Q: What does rSCAN give for a sheet of YCl3 (C2/m) (2 layers) (remark: doubtful)?
A: The mean electron effective mass is 1.42 electron masses.

Q: What does DFT (PBEsol) give for orthorhombic MgZn4S4O (#44)?
A: The mean electron effective mass is 0.19 electron masses.

Q: What does DFT (PBE) give for monoclinic ordered Sc0.75Al0.25N (#12) (remark: doubtful: the gap is so narrow that the bands may be inverted)?
A: The mean electron effective mass is 0.25 electron masses.

Task: estimate the rVV10 result for a 2D slab of r-BN (#160) (4 layers).
Answer: mean electron effective mass 0.50 electron masses

Task: estimate the LAK result for orthorhombic ZnCl2.
Answer: mean electron effective mass 0.44 electron masses

Task: estimate the DFT (r2SCAN) result for monoclinic ordered TiGe0.5Si0.5O4 (#5).
Answer: mean electron effective mass 3.90 electron masses

Task: estimate the DFT (PBE) result for tetragonal LaGe2TaO8 (#119).
Answer: mean electron effective mass 0.44 electron masses

Q: What does PBE+D3(BJ) give for a 2D slab of monoclinic Nb2SeS3Br4 (#8) (2 layers)?
A: The mean electron effective mass is 1.05 electron masses.

Q: What does GLLB-SC give for a 2D slab of monoclinic HfS3 (#11) (1 layer)?
A: The mean electron effective mass is 0.44 electron masses.

Task: estimate the DFT (r2SCAN) result for monoclinic HfSnW2O10 (#6) (remark: doubtful).
Answer: mean electron effective mass 1.03 electron masses

Task: estimate the WC result for orthorhombic ordered In0.5Al0.25Ga0.25P0.75As0.25 (#38).
Answer: mean electron effective mass 0.09 electron masses

Task: estimate the DFT (PBE) result for trigonal ordered AlP0.5As0.5 (#156).
Answer: mean electron effective mass 0.33 electron masses

Q: What does DFT (r2SCAN) give for Al2In2P2AsSb (Pm)?
A: The mean electron effective mass is 0.13 electron masses.

Q: What does WC give for rhombohedral ScInGa2O6 (#146)?
A: The mean electron effective mass is 0.28 electron masses.

Task: estimate the DFT (LDA) result for triclinic ordered Sc0.125Ga0.125Al0.75N (#1).
Answer: mean electron effective mass 0.32 electron masses

Task: estimate the DFT (PBE) result for MgSnSiO5 (Amm2).
Answer: mean electron effective mass 0.34 electron masses

Q: What does PBE+D3(BJ) give for monoclinic ordered Cd0.75Hg0.25Cl1.25Br0.75 (#8)?
A: The mean electron effective mass is 0.43 electron masses.

Q: What does DFT (PBEsol) give for monoclinic ordered In0.375Ga0.25Al0.375N (#8)?
A: The mean electron effective mass is 0.14 electron masses.

Q: What does PBE+D3(BJ) give for monoclinic ordered Sn0.5Si0.25Ge0.25O2 (#5)?
A: The mean electron effective mass is 0.46 electron masses.

Task: estimate the DFT (PBEsol) result for triclinic Sc2YInAl2N6 (#1).
Answer: mean electron effective mass 0.47 electron masses

Task: estimate the DFT (PBEsol) result for monoclinic Al6As2PSb3 (#8).
Answer: mean electron effective mass 0.11 electron masses

Task: estimate the DFT (PBE) result for monoclinic Al2Ga2NAs3 (#5).
Answer: mean electron effective mass 0.07 electron masses

Task: estimate the PBE+rVV10L result for rhombohedral WSSe (#160).
Answer: mean electron effective mass 0.51 electron masses

Q: What does DFT (PBE) give for Zn2SiGeP4 (I-4)?
A: The mean electron effective mass is 0.45 electron masses.

Task: estimate the DFT (PBEsol) result for cubic YScF6 (#225) (remark: doubtful).
Answer: mean electron effective mass 1.94 electron masses

Task: estimate the DFT (PBEsol) result for monoclinic HfGe2Si3N8 (#8).
Answer: mean electron effective mass 0.38 electron masses

Task: estimate the DFT (LDA) result for a sheet of Bi2Te3 (R-3m) (1 layer).
Answer: mean electron effective mass 0.09 electron masses

Q: What does DFT (r2SCAN) give for AlInPAs (I212121) (remark: doubtful)?
A: The mean electron effective mass is 0.17 electron masses.

Q: What does PBE+D3 give for trigonal ordered GaTe0.5Se0.5 (#156)?
A: The mean electron effective mass is 0.08 electron masses.

Task: estimate the optB86b-vdW result for a 2D slab of tetragonal LaOI (#129) (2 layers).
Answer: mean electron effective mass 0.65 electron masses

Task: estimate the r2SCAN+rVV10 result for monoclinic ordered InTe0.25Se0.25S0.5 (#8).
Answer: mean electron effective mass 0.13 electron masses

Q: What does rev-vdW-DF2 give for a 2D slab of monoclinic SnPtSe4 (#12) (1 layer)?
A: The mean electron effective mass is 0.44 electron masses.